First-principles data

According to HSE06+D3(BJ), simple cubic P has a density of electronic states g(E) within roughly 0.2 eV on either side of the Fermi level of 0.246 states/eV per atom and a Fermi velocity averaged over the Fermi surface of 18.85 10⁵ m/s.
At the PBEsol+SOC level, PdSrSb (P6$_{3}$/mmc) shows a density of electronic states g(E) within roughly 0.2 eV on either side of the Fermi level of 0.908 states/eV per atom.
At the DFT-r2SCAN level, Re$_{3}$V$_{4}$ (I4/mmm) shows a density of electronic states g(E) within roughly 0.2 eV on either side of the Fermi level of 0.506 states/eV per atom.
According to DFT-HSE06, RhCo (P4/nmm) (remark: doubtful) has a density of electronic states g(E) within roughly 0.2 eV on either side of the Fermi level of 0.533 states/eV per atom.
According to SCAN+rVV10, Ga$_{2}$Ti$_{5}$ZrO$_{2}$ (Amm2) has a density of electronic states g(E) within roughly 0.2 eV on either side of the Fermi level of 0.611 states/eV per atom.
According to DFT-PBEsol, NiCo$_{2}$TiSi$_{4}$ (Pm) has a density of electronic states g(E) within roughly 0.2 eV on either side of the Fermi level of 0.507 states/eV per atom.
At the DFT (LDA) level, Al$_{4}$Ag$_{5}$ (Immm) (+2.4% biaxial strain in the (010) plane) shows a density of electronic states g(E) within roughly 0.2 eV on either side of the Fermi level of 0.350 states/eV per atom.
According to DFT-r2SCAN, Cd$_{4}$Sr$_{3}$Si$_{2}$ (C2/m) has a density of electronic states g(E) within roughly 0.2 eV on either side of the Fermi level of 0.335 states/eV per atom.
At the DFT (LDA) level, LiCu$_{2}$Au (I$\bar{4}$m2) (on the lattice of AuCu2Mg) shows a density of electronic states g(E) within roughly 0.2 eV on either side of the Fermi level of 0.289 states/eV per atom and a Fermi velocity averaged over the Fermi surface of 9.322 10⁵ m/s.
According to DFT-HSE06, Sc4Si2N (I4/mmm) has a density of electronic states g(E) within roughly 0.2 eV on either side of the Fermi level of 0.628 states/eV per atom.
According to DFT-r2SCAN, In$_{2}$Cu$_{2}$NiAuHf$_{2}$ (P$\bar{4}$m2) has a density of electronic states g(E) within roughly 0.2 eV on either side of the Fermi level of 0.213 states/eV per atom, a G$_{VRH}$ of 50.80 GPa, a Young's modulus E in the Hill approximation of 136.4 GPa, an elastic modulus C$_{11}$ of 230.9 GPa, an elastic modulus C$_{12}$ of 73.10 GPa and an elastic modulus C$_{13}$ of 130.3 GPa.
According to DFT (LDA), Ti3Se4Te2 (C2/m) (on the lattice of Hf3Se4Te2) has a density of electronic states g(E) within roughly 0.2 eV on either side of the Fermi level of 0.497 states/eV per atom.
At the DFT-r2SCAN level, TiZnCd2In3 (C2/m) shows a density of electronic states g(E) within roughly 0.2 eV on either side of the Fermi level of 0.342 states/eV per atom.
At the DFT-HSE06 level, Mo$_{2}$TiHfN$_{2}$ (Pm) shows a density of electronic states g(E) within roughly 0.2 eV on either side of the Fermi level of 0.310 states/eV per atom.
According to DFT-HSE06, CoPd2PtTe6 (R-3) (at 1.5 GPa) has a density of electronic states g(E) within roughly 0.2 eV on either side of the Fermi level of 0.336 states/eV per atom.
According to DFT-HSE06, Mn5Ru (Amm2) (remark: doubtful: it relaxed to a cell whose proportions differ from the given one's by over 8%) has a density of electronic states g(E) within roughly 0.2 eV on either side of the Fermi level of 0.831 states/eV per atom.
According to WC, anti-rutile Ti$_{2}$N has a density of electronic states g(E) within roughly 0.2 eV on either side of the Fermi level of 0.488 states/eV per atom.
At the DFT-PBEsol level, PdBaC$_{2}$O$_{6}$ (R$\bar{3}$m) shows a density of electronic states g(E) within roughly 0.2 eV on either side of the Fermi level of 0.216 states/eV per atom.
At the DFT-PBEsol level, ordered ZrGa$_{0.75}$Al$_{0.25}$ (Pmm2) shows a density of electronic states g(E) within roughly 0.2 eV on either side of the Fermi level of 0.654 states/eV per atom, a G$_{VRH}$ of 66.64 GPa, a Young's modulus E in the Hill approximation of 168.8 GPa, a Poisson's ratio from the Hill-averaged bulk and shear moduli of 0.266, a polycrystalline longitudinal elastic wave velocity v$_{l}$ of 5.641 km s⁻¹ and a v$_{t}$ (polycrystal) of 3.183 km s⁻¹.
At the DFT-r2SCAN level, CoPtNi2Si5 (Imm2) (+4.5% biaxial strain in the (001) plane, other dimensions held) shows a density of electronic states g(E) within roughly 0.2 eV on either side of the Fermi level of 0.415 states/eV per atom, an energy relative to the unstrained structure of 58.11 meV atom⁻¹ and a half-trace of the in-plane stress tensor (compression negative) of 13.98 GPa.
According to rSCAN, NbAu (P4/mmm) (+1% biaxial strain in the (001) plane) has a density of electronic states g(E) within roughly 0.2 eV on either side of the Fermi level of 0.710 states/eV per atom and a Fermi velocity averaged over the Fermi surface of 5.786 10⁵ m/s.
At the DFT (LDA) level, RhV$_{4}$Nb (F$\bar{4}$3m) shows a density of electronic states g(E) within roughly 0.2 eV on either side of the Fermi level of 1.230 states/eV per atom.
At the MVS level, Ru$_{2}$LaGeSi (I4mm) shows a density of electronic states g(E) within roughly 0.2 eV on either side of the Fermi level of 0.422 states/eV per atom.
According to sX-LDA, ScSi2 (P6/mmm) has a density of electronic states g(E) within roughly 0.2 eV on either side of the Fermi level of 0.510 states/eV per atom and a Fermi velocity averaged over the Fermi surface of 7.216 10⁵ m/s.